Within r2SCAN meta-GGA, a neutral vacant selenium site (Va_Se) (site 5 of 5) in trigonal ordered W0.75Mo0.25S0.75Se1.25 in P3m1 (36-site supercell) is found to have a calculated max. energy gap near E_F of 0.286 eV and a calculated energy gap between occupied and unoccupied states of 0.184 eV.
A freestanding sheet of trigonal Pd2TiTe4Se2 in P3m1 (1-layer) was studied in PBE+D3(BJ), where its calculated VBM–CBM gap equals 0.00 eV.